DFT results

DFT-r2SCAN gives GaAl4PAs4 (Imm2, No. 44) (cell parameters taken from InAl4PAs4) a Debye temperature from elastic constants of 409.3 K.
DFT-r2SCAN predicts that AgScSe2 (P3m1, No. 156) has a formation energy of -1.27 eV per atom.
DFT-r2SCAN predicts that Zr6ZnSb2 (P-62m, No. 189) (pressurized to 1 GPa) has an a-axis lattice constant of 7.682 Å, a lattice constant c of 3.836 Å, a density of 7.253 g/cc, an average nearest-neighbor distance ⟨d_NN⟩ of 2.858 Å, a distance from zirconium to the closest atom in its first coordination shell of 2.681 Å and a longest Zr bond length in the first coordination shell of 3.318 Å.
DFT-HSE06 predicts that CaMnAsH (P4/nmm) (at 15 GPa) has a calculated band-gap energy of 0.00 eV.
DFT-PBEsol predicts that Hg3Bi3Te5Se (Cm) has a DOS within ~0.4 eV of E_F of 0.387 states/eV per atom.
r2SCAN+D3(BJ) gives C9H3Cl2NO2S (C2/c, No. 15) (pressurized to 4.5 GPa) a conduction-band effective mass of 3.20 m₀.
DFT-PBEsol predicts that Cd5ZnS2Te4 (P3m1) has a lowest optical phonon frequency at Γ (imaginary shown as negative) of 18.53 cm-1.
DFT-HSE06 predicts that Ru5Ni (Cmmm, No. 65) (remark: doubtful: it includes the strain energy of another functional's geometry) has a formation energy of 0.19 eV per atom.
DFT-PBEsol predicts that Fe2NiPb (P4/mmm, No. 123) has a net spin moment of 1.22 μ_B/atom.
PET-OMAD-S (machine-learned potential) gives ZrTaPt8 (Cmmm, No. 65) a formation energy of -0.36 eV per atom.
DFT-HSE06 gives Sn2BiNbO6 (R3, No. 146) a calculated lowest direct bandgap of 3.226 eV and a hole effective mass (harmonic mean over directions) of 0.575 m₀.
DFT-PBEsol gives Fe9Al2Ga (C2/c) a formation energy of -0.17 eV per atom.
DFT-PBEsol predicts that Ba2Pt3HgSn4 (P-4m2, No. 115) has a formation energy of -0.73 eV per atom.
PET-OMat-S (machine-learned potential) gives Cr3Fe (Cmcm) (-2.4% biaxial strain in the (001) plane) a strain energy of 15.53 meV atom⁻¹ and an average of the two in-plane principal stresses (tension taken as positive) of -9.496 GPa.
PET-OMat-S (machine-learned potential) gives beta′-AgCd ((001)-plane biaxial strain: +2.25%, cell clamped out of plane) (remark: without LO-TO splitting) a highest Γ-point phonon frequency of 108 cm-1.
DFT-r2SCAN gives Ag7Cd (Fm-3m, No. 225) (cell parameters taken from Ag7In) a compression modulus of 93 GPa.